Calculated properties

a free-standing (111) film of 3 cation layers cut from polar orthorhombic (Pca21) ZrO2, polar axis c, with 1 × (OH⁻ added on the positive face and H⁺ added on the negative face) per 46 Å² cell; r2SCAN+rVV10 (remark: not checked against measurements); mean cation Bader charge in cation layer 1 (counted from the polarization's positive face) 2.66 e; mean cation Bader charge in cation layer 2 (counted from the polarization's positive face) 2.68 e; mean cation Bader charge in cation layer 3 (counted from the polarization's positive face) 2.66 e
a free-standing (-111) film of 5 cation layers cut from monoclinic (P21/c) Hf0.5Zr0.5O2, Hf and Zr in alternate planes, with 1 HCl taken up on each face per 44 Å² cell; r2SCAN+rVV10 (remark: not checked against measurements); mean cation Bader charge in cation layer 1 (counted from the surface, mean of both faces) 2.65 e; mean cation Bader charge in cation layer 2 (counted from the surface, mean of both faces) 2.67 e; mean cation Bader charge in cation layer 3 (counted from the surface, mean of both faces) 2.66 e
a free-standing (101) film of 8 cation layers cut from polar orthorhombic (Pca21) HfO2, polar axis c, with 4 H2O taken up on each face and 1 × (H⁺ taken off on the positive face and H⁺ added on the negative face) per 36 Å² cell; r2SCAN+rVV10 (remark: not checked against measurements); mean cation Bader charge in cation layer 1 (counted from the polarization's positive face) 2.66 e; mean cation Bader charge in cation layer 2 (counted from the polarization's positive face) 2.68 e; mean cation Bader charge in cation layer 3 (counted from the polarization's positive face) 2.66 e; mean cation Bader charge in cation layer 4 (counted from the polarization's positive face) 2.66 e; mean cation Bader charge in cation layer 5 (counted from the polarization's positive face) 2.66 e; mean cation Bader charge in cation layer 6 (counted from the polarization's positive face) 2.66 e
free-standing rutile (P42/mnm) TiO2(110) slab with 4 cation layers, 2 by 1 cell, each surface having taken up 1 H2O for every 38 Å²; r2SCAN+rVV10 (remark: not checked against measurements); mean cation Bader charge in cation layer 1 (counted from the surface, mean of both faces) 2.32 e; mean cation Bader charge in cation layer 2 (counted from the surface, mean of both faces) 2.35 e